{"compound": "UOs3B2", "space_group": "P6/mmm", "method": "DFT (r2SCAN)", "magnetization M [μ_B/atom]": 0.00}
{"compound": "TlUH₂Br₈", "space_group": "P1̄, no. 2", "method": "r2SCAN+rVV10", "magnetization M [μ_B/atom]": 0.08}
{"compound": "La₄Ga₃Si", "space_group": "Pmm2, no. 25", "method": "DFT (r2SCAN)", "magnetization M [μ_B/atom]": 0.17}
{"compound": "Cs₃AgMn₂Br₉", "space_group": "P3̄m1, no. 164", "method": "r2SCAN+U+rVV10", "magnetization M [μ_B/atom]": 0.60}
{"compound": "Hf₂Cr₃Co", "space_group": "C2/m, no. 12", "method": "DFT (r2SCAN)", "magnetization M [μ_B/atom]": 0.44}
{"compound": "Cs₂RbNpF₈", "space_group": "I4̄m2, no. 119", "method": "DFT (r2SCAN)", "magnetization M [μ_B/atom]": 0.17}
{"compound": "SrV₂O₄", "space_group": "Pmmn, no. 59", "method": "r2SCAN+U", "magnetization M [μ_B/atom]": 0.00}
{"compound": "RbCdPuTe₃", "space_group": "Cmcm, no. 63", "method": "r2SCAN+rVV10", "magnetization M [μ_B/atom]": 0.83}
{"compound": "NaEu₃(SO₄)₄", "space_group": "Pm, no. 6", "method": "DFT (r2SCAN)", "magnetization M [μ_B/atom]": 0.00}
{"compound": "LiMnCrF₆", "space_group": "P3̄1c, no. 163", "method": "r2SCAN+U", "magnetization M [μ_B/atom]": 0.89, "measured": "LiMnCrF6 (phase not stated): saturation moment per atom = 0.456 μB (4.2 K)"}
{"compound": "Sr₂PtN₂", "space_group": "I4/mmm, no. 139", "method": "DFT (r2SCAN)", "magnetization M [μ_B/atom]": 0.00}
{"compound": "MnNpSe4", "space_group": "P2/m", "method": "r2SCAN+rVV10", "magnetization M [μ_B/atom]": 1.00}
{"compound": "FeIn₂TeSe₃", "space_group": "P1, no. 1", "method": "r2SCAN+rVV10", "magnetization M [μ_B/atom]": 0.00}
{"compound": "NbFe", "space_group": "R3̄m, no. 166", "method": "DFT (r2SCAN)", "magnetization M [μ_B/atom]": 0.00}
{"compound": "Tl₆VBr₈", "space_group": "Fm3̄m, no. 225", "method": "r2SCAN+U+rVV10", "magnetization M [μ_B/atom]": 0.00}
{"compound": "ZrTi7Co5", "space_group": "Imm2", "method": "DFT (r2SCAN)", "magnetization M [μ_B/atom]": 0.00}